{"formula": "4-layer stack of H-MoTe2 in AbA BcB CaC AcA stacking", "case": "sites lettered from the bottom, anions in capitals", "xc": "optB86b-vdW", "remark": "not checked against measurements; sensitive to the choice of valence shells", "interlayer binding energy per unit area per interface [meV/Å²]": 25.31}
{"formula": "6-layer stack of BN in Ab Ca Ab Bc Ca Ab stacking", "case": "sites lettered from the bottom, anions in capitals", "xc": "r²SCAN+rVV10", "remark": "not checked against measurements", "interlayer binding energy per unit area per interface [meV/Å²]": 21.70}
{"formula": "stack of MoSe2, MoSe2 and WSe2 (bottom to top) in AbA BcB CbC stacking", "case": "sites lettered from the bottom, anions in capitals, strained to a common lattice", "xc": "rev-vdW-DF2", "remark": "not checked against measurements; sensitive to the choice of valence shells", "interlayer binding energy per unit area per interface [meV/Å²]": 22.82}
{"formula": "1L-BN on polar 1L-Ga2Se3 (α-In2Se3 type)", "case": "√7×√7 on √3×√3 cells, rotated by 11°, the polar layer strained to fit, the polar layer's dipole towards BN, which lies on its fourfold side", "xc": "optB86b-vdW", "remark": "not checked against measurements; sensitive to the choice of valence shells", "interlayer adhesion energy [meV/Å²]": 18.01, "vertical distance between the nearest atomic planes of adjacent layers [Å]": 3.460}